DFT results

With r2SCAN, against HSE06's band edges, we obtain for interstitial H (Hᵢ) in calcium niobium oxide (CaNb₂O₆) (space group P2₁/c) an E_C − E_D of 0.56 eV, an acceptor transition level relative to the valence band maximum of 4.17 eV, a deepest defect transition level, from the nearer of the VBM and CBM of 0.56 eV and a formation energy of H_i⁺ at the VBM relative to H₂ gas of -2.61 eV.
With r2SCAN+rVV10, against HSE06's band edges, we obtain for interstitial H in Zn3BeTe4 (space group R3m) an E_C − E_D of 2.14 eV and a formation energy of H_i⁺ at the VBM of 1.36 eV.
With r2SCAN, against HSE06's band edges, we obtain for interstitial H (Hᵢ) in barium yttrium copper sulfide (BaYCuS₃) (space group Cmcm) an E_C − E_D of 0.43 eV, an acceptor transition level relative to the valence band maximum of 1.69 eV and a deepest defect transition level, from the nearer of the VBM and CBM of 0.43 eV.
Calculations on interstitial H (Hᵢ) in beryllium telluride (BeTe) (space group P4₂/mnm) with r2SCAN, against HSE06's band edges yield an E_C − E_D of 1.90 eV, a deepest defect transition level, from the nearer of the VBM and CBM of 0.76 eV, an acceptor transition level relative to the valence band maximum of 0.76 eV and a formation energy of H_i⁺ at the VBM of 1.30 eV.
With r2SCAN, against HSE06's band edges, we obtain for interstitial H (Hᵢ) in hafnium tin oxide (Hf₇SnO₁₆) (space group P1) an E_C − E_D of 1.19 eV, an acceptor transition level relative to the valence band maximum of 3.84 eV, a deepest defect transition level, from the nearer of the VBM and CBM of 1.19 eV and a formation energy of H_i⁺ at the VBM relative to H₂ gas of -1.76 eV.
With r2SCAN, against HSE06's band edges, we obtain for interstitial Cu in Al2SeO6 (space group P42/mnm) an E_C − E_D of 1.27 eV, an acceptor transition level relative to the valence band maximum of 2.58 eV and a deepest defect transition level, from the nearer of the VBM and CBM of 1.65 eV.
With r2SCAN, against HSE06's band edges, we obtain for interstitial H (Hᵢ) in copper zinc hafnium telluride (Cu₂ZnHfTe₄) (space group I4̄) an E_C − E_D of 0.86 eV, an acceptor transition level relative to the valence band maximum of 0.58 eV, a deepest defect transition level, from the nearer of the VBM and CBM of 0.58 eV and a formation energy of H_i⁺ at the VBM of 0.98 eV.
Calculations on a B substitutional on Si (BSi) in Mg₄CuZn₄AlSi₁₀P₂₀ (space group I4̄) with r2SCAN, against HSE06's band edges yield an E_C − E_D of 1.56 eV, an acceptor transition level relative to the valence band maximum of 0.13 eV and a deepest defect transition level, from the nearer of the VBM and CBM of 0.13 eV.
With r2SCAN, against HSE06's band edges, we obtain for a F substitutional on O (FO) in GaAl(BO₃)₂ (space group P2/c) an E_C − E_D of 1.18 eV and a depth of the deepest fluorine defect level of 1.18 eV.
With r2SCAN, against HSE06's band edges, we obtain for interstitial K (Kᵢ) in MoTeO₆ (space group R3̄) an E_C − E_D of 0.02 eV, an acceptor transition level relative to the valence band maximum of 2.86 eV and a deepest defect transition level, from the nearer of the VBM and CBM of 0.02 eV.
With r2SCAN, against HSE06's band edges, we obtain for interstitial H (Hᵢ) in NiAs-type MgTe an E_C − E_D of 0.26 eV, an acceptor transition level relative to the valence band maximum of 1.42 eV, a deepest defect transition level, from the nearer of the VBM and CBM of 0.26 eV and a formation energy of H_i⁺ at the VBM of 1.15 eV.
Calculations on a Na substitutional on Sr (NaSr) in strontium bismuth tin oxide (Sr₅Bi₂SnO₁₂) (space group P2₁/c) with r2SCAN, against HSE06's band edges yield an E_C − E_D of 1.39 eV, an acceptor transition level relative to the valence band maximum of 1.01 eV and a deepest defect transition level, from the nearer of the VBM and CBM of 1.01 eV.
With a hydrogen-like model (on r2SCAN+rVV10's band mass), we obtain for an O substitutional on N (ON) in B₂₅C₆N₂₅ (space group P1) (remark: a hydrogen-like estimate) an E_C − E_D of 0.23 eV and a deepest defect transition level, from the nearer of the VBM and CBM of 0.23 eV.
With r2SCAN+rVV10, against HSE06's band edges, we obtain for interstitial H (Hᵢ) in cubic BSb an E_C − E_D of 0.80 eV, an acceptor transition level relative to the valence band maximum of 0.62 eV, a deepest defect transition level, from the nearer of the VBM and CBM of 0.61 eV and a formation energy of H_i⁺ at the VBM of 2.03 eV.
Calculations on a N substitutional on O (NO) in x-Ca₂SiO₄ (space group P2₁/c) with r2SCAN, against HSE06's band edges yield an E_C − E_D of 4.61 eV, a depth of the deepest nitrogen defect level of 3.03 eV and an acceptor transition level relative to the valence band maximum of 3.10 eV.
With r2SCAN, against HSE06's band edges, we obtain for interstitial Ni (Niᵢ) in strontium hafnium oxide (Sr₂HfO₄) (space group Pbca) an E_C − E_D of 2.29 eV and a deepest defect transition level, from the nearer of the VBM and CBM of 2.37 eV.